Calculations on GeNb$_2$O$_6$ [C2/c, monoclinic] with DFT-PBEsol yield a hole conductivity effective mass (directional harmonic mean) of 1.286 m_e.
With DFT-PBEsol, we obtain for PbCd2Se2Te [P3m1] (on the lattice of PbMg2Se2Te) a DOS within ~0.2 eV of E$_F$ of 0.098 states/eV per atom.